LiGaGe (space group No. 186), compare: structure by BEEF-vdW -> formation energy in BEEF-vdW -0.240 eV per atom, spread of the formation energy over BEEF-vdW's ensemble 0.074 eV per atom, spread of the energy above the lower structure in its try's report 25 meV per atom, share of the ensemble in which it lies below the lower structure in its try's report 19 %
La2Al17 (space group R-3m), compare: mixture by BEEF-vdW -> formation energy in BEEF-vdW -0.172 eV per atom, spread of the formation energy over BEEF-vdW's ensemble 0.028 eV per atom, spread of the energy above the mixture of its competing phases 10 meV per atom, share of the ensemble in which it lies below the mixture of its competing phases 1 %